{"formula": "SrFe2(P2O7)2", "sg": "P-1", "xc": "r2SCAN+U", "formation energy per atom [eV atom⁻¹]": -2.49}
{"formula": "CrNiP", "sg": "Pnma", "xc": "r²SCAN", "formation energy per atom [eV atom⁻¹]": -0.61}
{"formula": "GaSb0.933N0.067", "sg": "F-43m", "case": "substitutionally disordered alloy", "xc": "r2SCAN+rVV10", "formation energy per atom [eV atom⁻¹]": -0.16}
{"formula": "ordered Mg0.75Zn0.25Cl2", "sg": "R-3m", "xc": "r2SCAN+rVV10", "formation energy per atom [eV atom⁻¹]": -2.02}
{"formula": "NiZn0.762Sc0.238Sb", "sg": "F-43m", "case": "substitutionally disordered alloy", "xc": "r²SCAN", "formation energy per atom [eV atom⁻¹]": -0.38}
{"formula": "GeSeS", "sg": "Fdd2", "case": "substitutionally disordered alloy", "xc": "r2SCAN+rVV10", "formation energy per atom [eV atom⁻¹]": -0.34}
{"formula": "Ca0.6Sr0.4Ni4O8", "sg": "R-3m", "case": "substitutionally disordered alloy", "xc": "r2SCAN+U", "formation energy per atom [eV atom⁻¹]": -1.26}
{"formula": "CaFe4O12Sr3", "sg": "Amm2", "xc": "r²SCAN", "formation energy per atom [eV atom⁻¹]": -2.27}
{"formula": "ZnV2O6", "sg": "Pbcn", "xc": "r²SCAN", "formation energy per atom [eV atom⁻¹]": -2.32}
{"formula": "LaDyO3", "sg": "Ia-3", "case": "substitutionally disordered alloy", "xc": "r²SCAN", "formation energy per atom [eV atom⁻¹]": -3.77}
{"formula": "InGaP (89.2% In)", "sg": "F-43m", "case": "substitutionally disordered alloy", "xc": "r2SCAN+rVV10", "formation energy per atom [eV atom⁻¹]": -0.36}
{"formula": "Sc0.733Mg0.267S", "sg": "Fm-3m", "case": "substitutionally disordered alloy", "xc": "r²SCAN", "formation energy per atom [eV atom⁻¹]": -1.96}
{"formula": "AgIn0.35Al0.65Te2", "sg": "I-42d", "case": "substitutionally disordered alloy", "xc": "r2SCAN+rVV10", "formation energy per atom [eV atom⁻¹]": -0.37}
{"formula": "GaNSr6", "sg": "C2/m", "xc": "r2SCAN+rVV10", "formation energy per atom [eV atom⁻¹]": -0.32}
{"formula": "C12H12Br2HgN2", "sg": "P-1", "xc": "r2SCAN+rVV10", "formation energy per atom [eV atom⁻¹]": -0.10}
{"formula": "Ac2Br8Pb", "sg": "C2/m", "xc": "r2SCAN+rVV10", "formation energy per atom [eV atom⁻¹]": -1.97}